With PBEsol on r2SCAN+rVV10 geometries, we obtain for an anatase-based superlattice with TiO<sub>2</sub> and SiO<sub>2</sub> layers parallel to the (001) plane (3 and 1 cation planes in turn, stress-free, space group C2, the ideal anatase cell's axes a ≤ b) (remark: not checked against measurements) a mean Born effective charge of O along a of -2.66 e, a mean Born effective charge of O along b of -2.66 e and a mean Born effective charge of O along c of -2.34 e.
With r2SCAN+rVV10, we obtain for charge-compensated La/Gd co-doped polar orthorhombic ZrO<sub>2</sub> (Pca2_1) with La on 6.25% and Gd on 6.25% of cation sites and vacancies on 3.12% of O sites (stress-free, one quasi-random Zr28La2Gd2O62 cell, single domain, axis 1 the long one and 3 along the polarization as counted from fluorite) (remark: not checked against measurements; the polar phase is strongly distorted; functionals disagree widely) a piezoelectric constant d33,f of a clamped film (along c) of 2.39 pm/V.
Calculations on the H–La complex (H<sub>i</sub>–La<sub>Al</sub>) in sapphire (Al<sub>2</sub>O<sub>3</sub>) (charge -1, atom: O with 3 Al at 1.74 to 1.91 Å, 1 La at 2.16 Å and 1 O at 2.27 Å, 2.0 Å from the defect) with r2SCAN ΔSCF (remark: such values missed their lab check) yield a core-level O 1s binding-energy shift (relative to the perfect crystal) of -1.29 eV, an initial-state part of the O 1s shift (relative to the perfect crystal) of -1.20 eV and a final-state (screening) part of the O 1s shift (relative to the perfect crystal) of -0.09 eV.
Calculations on free-standing monolayer 1T-PtS2 with r2SCAN+rVV10 yield a calculated band gap of 2.06 eV.
With r2SCAN+rVV10, we obtain for the reaction O-H* + HfCl4 → O-HfCl3* + HCl at a full inhibitor layer of hexanethiol (bound by HexSH + OH* → C6H13S* + H2O; 4.2 per nm²) on non-crystalline HfO<sub>2</sub> with 6.7 surface OH groups per square nanometer (1.19 nm² cell) (remark: not checked against measurements; from a constrained structure, not a true saddle; one patch of a glass that a learned potential made; the true top may be higher) a transition-state energy (relative to the separated reactants) of 0.36 eV, an activation barrier (from the adsorbed state) of 1.12 eV and a shift of the transition-state energy by the inhibitor (inhibited less uninhibited surface, each at its best site) of 2.01 eV.
With transition-state theory on r2SCAN+rVV10, we obtain for tricarbonyl(trimethylenemethane)ruthenium adsorbed on a full inhibitor layer of 2,2,6,6-tetramethyl-3,5-heptanedione (enol) (bound by Hthd → C11H19O2* + ½ H2; 1.3 per nm²) on bare Cu(111) surface (1.48 nm² cell) (remark: not checked against measurements; the inhibitors move aside, over an unknown barrier; with estimated vibrations) a Arrhenius activation energy of molecular desorption (250 °C) of 0.64 eV, a log10 of the prefactor of molecular desorption in s⁻¹ (250 °C) of 17.1, a log10 of the rate constant of molecular desorption in s⁻¹ (150 °C) of 9.4, a log10 of the rate constant of molecular desorption in s⁻¹ (250 °C) of 10.9 and a log10 of the rate constant of molecular desorption in s⁻¹ (350 °C) of 11.9.
Calculations on gaseous Mo(CO)4(CNMe) (name: tetracarbonyl(methyl isocyanide)molybdenum) with ωB97M-V//ωB97X-D3(BJ) yield a Mo 4d share of the orbital emptied by vertical ionization of 68 %, a O 2p share of the orbital emptied by vertical ionization of 16 %, a C 2p share of the orbital emptied by vertical ionization of 10 %, a N 2p share of the orbital emptied by vertical ionization of 4 % and a root-mean-square radius of the orbital emptied by vertical ionization of 1.8 Å.
Calculations on the gas-phase electron-impact dissociative ionization e + CH<sub>2</sub>FCH=CH<sub>2</sub> → H⁺ + CH<sub>2</sub>FCCH<sub>2</sub> + 2e (parent molecule: 3-fluoropropene) with PBE0-D3(BJ)//ωB97X-D3(BJ) yield a thermochemical threshold energy at 0 K of 18.11 eV.